When cyclic C(CH2CH3)CH2CH2CH2CH2CH adsorbed on the Ru(10-11) surface is calculated with r²SCAN+rVV10//rev-vdW-DF2 (remark: the same calculation in rev-vdW-DF2 missed its lab check), the E_ads (negative if bound) is -2.01 eV and the formation energy relative to CH4(g) and H2(g) is 5.18 eV. When an O atom (neighbours Zn at 1.89 Å (which has 3 O), In at 2.18 Å (5 O), In at 2.27 Å (5 O), In at 2.27 Å (5 O); 2.61 Å from the defect) at an O vacancy (charge +2; the missing O was bonded to 2 In and 2 Zn; nearest metals Zn at 2.3 Å, In at 2.6 Å, Zn at 2.8 Å, In at 2.8 Å and Ga at 3.1 Å) in amorphous In-Ga-Zn-O (In:Ga:Zn = 5:1:3) (broadened by 1 eV, energy scale aligned to the experimental peak of ZnO) is calculated with LAK with a full core hole on r²SCAN geometries (remark: not checked against measurements; a learned potential made the glass; includes a lasting rearrangement of the glass), the O K-edge XAS peak cross-section (1st of 3 peaks) is 1.23 Mb, the O K-edge XANES peak height (absolute cross section, 2nd of 3 peaks) is 0.74 Mb and the absolute height of the 3rd of 3 oxygen K-edge absorption peaks is 0.47 Mb. We ran HSE06 (partly with r²SCAN force constants) + T-matrix and Boltzmann transport on Cr on C's site in 3C-SiC (F-43m) (charge +1, 3 unpaired electrons, Cr relaxed off the site, like an interstitial beside a vacancy, no free-carrier scattering, 1e20 defects/cm³) (remark: the same calculation in r2SCAN missed its lab check on dopants that give free carriers; the defect's scattering is probably a little low; leaves out scattering by the defect's spin or reorientation; may not be converged in the phonon mesh) and found that its kL (T = 300 K, boundary scattering length 20 nm) is 26.1 W/(m K), its kL (T = 300 K, boundary scattering length 100 nm) is 49.6 W/(m K) and its kL (T = 300 K, boundary scattering length 1000 nm) is 76.8 W/(m K). We ran LC-ωPBE-D3(BJ)/SMD//B3LYP-D4 on the aqueous oxidation of the Ge-Ge bond of GeH(GeH3)(SiH3)-GeH3 (a cluster model of SiGe) by HO2⁻ (3 further explicit waters, etchant at 1 mol/L, one-step oxidation) (remark: this method missed its lab check; the change with temperature is unreliable; ωB97M-V's barriers for Ge and SiGe are far above those from measured etch rates) and found that its base-10 logarithm of the per-bond Eyring rate in s⁻¹ at 80 °C and an etchant concentration of 1 mol L⁻¹ is -11.1.